Calculated properties

crystal, system, functional, remark, Cl 2p3/2 core-electron binding energy (CEBE) from the adsorbate-free substrate's vacuum level on a scale anchored to one measured line [eV]
α-cristobalite SiO2(101) with 4.9 single silanols per nm², "Cl atom (in Cl2OV; bonded to V; one of 2 alike) of the adsorbed product of the step O-H* + VOCl3 → O-VOCl2* + HCl, coverage 0.61 per nm²", HSE06 ΔSCF on r2SCAN+rVV10 geometries, "its lab check passed, but had no case like this; the product may have lower forms", 205.63